trigonal RbSrNpBr6 [#163] / r²SCAN+rVV10 shifted to the HSE06 gap / direct-transition absorption onset at α = 1 × 10⁴ cm⁻¹ 5.01 eV / calculated optical absorption onset relative to Eg 1.22 eV / direct-transition absorption onset at α = 10 × 10⁴ cm⁻¹ 5.14 eV / α at 589 nm (direct transitions only) 0.00 per μm / ideal PCE at 0.5 μm absorber thickness (direct transitions only) 0.0 %
FrAlH4 [I41/amd] / r²SCAN shifted to the HSE06 gap / direct-transition absorption onset at α = 1 × 10⁴ cm⁻¹ 5.89 eV / calculated optical absorption onset relative to Eg 0.37 eV / direct-transition absorption onset at α = 10 × 10⁴ cm⁻¹ 6.54 eV / α at 589 nm (direct transitions only) 0.00 per μm / ideal PCE at 0.5 μm absorber thickness (direct transitions only) 0.0 %
CsKBeH4 [Cmcm] / r²SCAN shifted to the HSE06 gap / direct-transition absorption onset at α = 1 × 10⁴ cm⁻¹ 5.04 eV / calculated optical absorption onset relative to Eg 0.09 eV / direct-transition absorption onset at α = 10 × 10⁴ cm⁻¹ 5.44 eV / α at 589 nm (direct transitions only) 0.00 per μm / ideal PCE at 0.5 μm absorber thickness (direct transitions only) 0.0 %
monoclinic K3Bi2V3O12 [#15] / r²SCAN shifted to the HSE06 gap + SOC / direct-transition absorption onset at α = 1 × 10⁴ cm⁻¹ 3.93 eV / calculated optical absorption onset relative to Eg 0.02 eV / direct-transition absorption onset at α = 10 × 10⁴ cm⁻¹ 4.19 eV / α at 589 nm (direct transitions only) 0.00 per μm / ideal PCE at 0.5 μm absorber thickness (direct transitions only) 0.1 %
monoclinic GeN2I2 [#12] / r²SCAN+rVV10 shifted to the HSE06 gap / direct-transition absorption onset at α = 1 × 10⁴ cm⁻¹ 3.22 eV / calculated optical absorption onset relative to Eg 0.41 eV / direct-transition absorption onset at α = 10 × 10⁴ cm⁻¹ 3.23 eV / α at 589 nm (direct transitions only) 0.00 per μm / ideal PCE at 0.5 μm absorber thickness (direct transitions only) 2.3 %
KTl3Be2F8 [P-3m1] / r²SCAN shifted to the HSE06 gap / direct-transition absorption onset at α = 1 × 10⁴ cm⁻¹ 5.72 eV / calculated optical absorption onset relative to Eg 0.05 eV / direct-transition absorption onset at α = 10 × 10⁴ cm⁻¹ 5.87 eV / α at 589 nm (direct transitions only) 0.00 per μm / ideal PCE at 0.5 μm absorber thickness (direct transitions only) 0.0 %
monoclinic KLiMgCl4 [#11] / r²SCAN+rVV10 shifted to the HSE06 gap / direct-transition absorption onset at α = 1 × 10⁴ cm⁻¹ 6.44 eV / calculated optical absorption onset relative to Eg 0.14 eV / direct-transition absorption onset at α = 10 × 10⁴ cm⁻¹ 7.33 eV / α at 589 nm (direct transitions only) 0.00 per μm / ideal PCE at 0.5 μm absorber thickness (direct transitions only) 0.0 %
Sr2MgNpO6 [P21/c] / r²SCAN shifted to the HSE06 gap / direct-transition absorption onset at α = 1 × 10⁴ cm⁻¹ 4.99 eV / calculated optical absorption onset relative to Eg 0.71 eV / direct-transition absorption onset at α = 10 × 10⁴ cm⁻¹ 5.07 eV / α at 589 nm (direct transitions only) 0.00 per μm / ideal PCE at 0.5 μm absorber thickness (direct transitions only) 0.0 %
triclinic C3H11NO7P2Zn [#2] / r²SCAN+rVV10 shifted to the HSE06 gap / direct-transition absorption onset at α = 1 × 10⁴ cm⁻¹ 7.37 eV / calculated optical absorption onset relative to Eg 0.42 eV / direct-transition absorption onset at α = 10 × 10⁴ cm⁻¹ 7.94 eV / α at 589 nm (direct transitions only) 0.00 per μm / ideal PCE at 0.5 μm absorber thickness (direct transitions only) 0.0 %
Zr2O(PO4)2 [Cmce] / r²SCAN shifted to the HSE06 gap / direct-transition absorption onset at α = 1 × 10⁴ cm⁻¹ 6.16 eV / calculated optical absorption onset relative to Eg 0.14 eV / direct-transition absorption onset at α = 10 × 10⁴ cm⁻¹ 6.47 eV / α at 589 nm (direct transitions only) 0.00 per μm / ideal PCE at 0.5 μm absorber thickness (direct transitions only) 0.0 %
tetragonal NaAcCr2O8 [#119] / r²SCAN shifted to the HSE06 gap / direct-transition absorption onset at α = 1 × 10⁴ cm⁻¹ 3.96 eV / calculated optical absorption onset relative to Eg 0.13 eV / direct-transition absorption onset at α = 10 × 10⁴ cm⁻¹ 4.31 eV / α at 589 nm (direct transitions only) 0.00 per μm / ideal PCE at 0.5 μm absorber thickness (direct transitions only) 0.0 %
rhombohedral MgMnI4 [#166] / r²SCAN+U+rVV10 shifted to the HSE06 gap / direct-transition absorption onset at α = 1 × 10⁴ cm⁻¹ 4.38 eV / calculated optical absorption onset relative to Eg 1.10 eV / direct-transition absorption onset at α = 10 × 10⁴ cm⁻¹ 4.97 eV / α at 589 nm (direct transitions only) 0.00 per μm / ideal PCE at 0.5 μm absorber thickness (direct transitions only) 0.0 %